First-principles data

Hf5Pt3 (space group P-4m2), +3% uniaxial strain along [001] / LDA / DOS within ~0.2 eV of E$_{F}$ 0.709 states/eV per atom / strain energy 14.95 meV/atom / axial stress under uniaxial loading (tensile positive) 8.703 GPa
Mg$_{2}$PtPd (space group P4/mmm, tetragonal) / HSEsol / DOS within ~0.2 eV of E$_{F}$ 0.178 states/eV per atom / mean Fermi velocity ⟨v$_{F}$⟩ 13.34 10⁵ m/s
LuMgNO (space group P4/mmm, tetragonal), +1% isotropic strain within the (110) plane / r²SCAN (remark: doubtful) / average electronic part of the relative permittivity 5.834 / directionally averaged long-wavelength refractive index 2.415
FePdAl$_{2}$ (space group P4/mmm, tetragonal) / HSE06 / Debye temperature Θ$_{D}$ from the average sound velocity 551.9 K